Simulation summary

RuPdInGa (Pmmm) was studied in r²SCAN, where its density equals 10.55 g/cm3, its avg. NN distance r$_{NN}$ equals 2.692 Å, its unit-cell edge length a equals 3.187 Å, its unit-cell edge length b equals 4.340 Å, its c lattice constant equals 4.461 Å and its average nearest-neighbor distance at the 14-coordinate In site equals 2.897 Å. Within HSE, SrPdCd$_4$ (#187) (at the lattice parameters of SrPdAg$_4$) is found to have a calculated E$_g$ of 0.00 eV. InAl$_4$AsSb$_4$ (#160) was studied in GGA-PBEsol (remark: without LO-TO splitting), where its highest Γ-point phonon frequency equals 348 1/cm. KRbLaYTe$_2$S$_2$ (#10) was studied in r2SCAN+rVV10, where its directionally averaged hole effective mass (harmonic mean) equals 0.435 m₀. Ca2AuCuP2 (P-6m2) was studied in v2-sregTM, where its average DOS within approximately ±0.2 eV of the Fermi level equals 0.206 states/eV per atom. Within DD-r2SCANH, YO$_2$ (#12) is found to have a calculated E$_g$ of 6.92 eV. Na$_2$TiCrTe$_4$ (#10) was studied in r²SCAN, where its lowest optical phonon frequency at Γ (imaginary shown as negative) equals 55.49 1/cm. Within HSE, Mg$_2$Cd$_3$Te$_5$ (#166) is found to have an average DOS within approximately ±0.2 eV of the Fermi level of 0.186 states/eV per atom. Within GGA-PBEsol, Cd$_2$ZnSe$_3$ (#156) is found to have a lowest optical phonon frequency at Γ (imaginary shown as negative) of 31.05 1/cm. BaAuZn2Si (I4mm) was studied in HSE, where its cell volume per atom equals 21.8 A^3/atom. Ba4BiTe2Br (I4/mmm) was studied in SCAN+rVV10, where its calculated E$_g$ equals 0.69 eV. Within EAM (force field), Co$_2$Ag$_3$ (#166) is found to have a lowest optical phonon frequency at Γ (imaginary shown as negative) of 55.07 1/cm. FeBe$_3$ (#123) ([110] axis strained uniaxially by -0.8%) was studied in r2SCAN+SOC (remark: not the ground state), where its calculated E$_g$ equals 0.00 eV. Within r²SCAN, rubidium indium bismuth iodide (Rb₂InBiI₆) (R3, no. 146) (under 1 GPa) is found to have a lowest optical phonon frequency at Γ (imaginary shown as negative) of 16.87 1/cm. Within PET-MAD-S 1.6+D3(BJ) (machine-learned potential), FrInS$_2$ (#15) is found to have a K$_0$ of 17 GPa. Within r²SCAN, AuZn$_5$ (#189) (-0.5% biaxial strain parallel to (0001)) is found to have a cell volume per atom of 14.4 A^3/atom.